Calculated properties

HfZrTi2N4 (P4mm), (110) surface, 6.6 Å film; r²SCAN; N(E) within ~0.2 eV of EF: 0.345 states/eV per atom
La2Pt4Zn3Al (P-4m2), neutral La antisite on the Pt site (La(Pt)) (site 2 of 3), 30-atom supercell, referenced to the pure elements; r²SCAN; formation energy E_f: 2.32 eV
BaSr4InAl5 (P-6m2), Sn substituting for Al (Sn(Al)) (3-fold site), on 1 of 20 sublattice sites; r²SCAN; N(E) within ~0.4 eV of EF: 0.536 states/eV per atom
Ca2Al2O5 (Fmmm), Zn substituting for Al (4-fold site), 1 in 8; PBEsol; substitutional energy: 5.41 eV
LiB6C (Amm2); evGW0@r2SCAN; calculated band gap: 2.60 eV
BeCdHg3S5 (P1); r²SCAN; formation energy per atom: -0.50 eV/atom
Y2Au (Pnma); PBEsol; formation energy per atom: -0.67 eV/atom
YZrCo2 (P4/mmm); PBEsol; wavenumber of the lowest-lying optical phonon at the Brillouin zone centre (negative if imaginary): 88.89 cm-1
strontium trisulfide(010) (Aea2), 16.1 Å thick; LAK; ionisation energy: 5.26 eV
HfZr3VN5 (I4mm), neutral vacant Zr site (Va(Zr)) (site 2 of 3), 50-atom host supercell; r²SCAN (remark: not the ground state); mean radial shift ⟨Δr⟩ of the defect's first neighbours (negative if inward): 0.110 Å; maximum atomic displacement in the host lattice: 0.142 Å
CaTi2O4 (Cmcm), Pt substituting for Ca (Pt(Ca)), on 1 of 6 sublattice sites; r2SCAN+SOC (remark: doubtful: it includes the strain energy of another functional's geometry); substitutional energy: 5.60 eV
Ba4Cu4Co2O4Se3S (Amm2); PBEsol; N(E) within ~0.4 eV of EF: 0.473 states/eV per atom; spin polarisation of the electronic states near the Fermi level: -54.61 %; largest atomic spin magnetic moment: 1.968 Bohr magnetons; E_mix (ref. Ba2Cu2CoO2S2 and Ba2Cu2CoO2Se2, both I4/mmm): 0.987 meV atom⁻¹
Li-aegirine (LiFeSi2O6) (C2/c), (110) surface, 12.6 Å thick; HSE06 (remark: not the ground state); average nearest-neighbor distance ⟨dNN⟩: 1.680 Å; slab thickness between the outermost nuclei: 12.62 Å; smallest interatomic separation: 1.608 Å
TaNbMoMn (P4mm); PET-OMat-S (machine-learned potential); arithmetic mean of the Voigt and Reuss shear moduli: 73.05 GPa; VRH-averaged elastic modulus E: 197.1 GPa; elastic stiffness constant C11: 366.4 GPa; elastic stiffness constant C12: 141.3 GPa; elastic stiffness constant C13: 143.7 GPa; elastic stiffness constant C33: 364.9 GPa
Cd5ZnS3Te3 (Cm), neutral native Cd interstitial (Cd(i)), 36-atom supercell, referenced to the pure elements; PET-OMat-S+D3(BJ) (machine-learned potential); formation energy E_f: 1.57 eV
RhSbSe4, two-dimensional crystal; WC; electron affinity (EA): 4.83 eV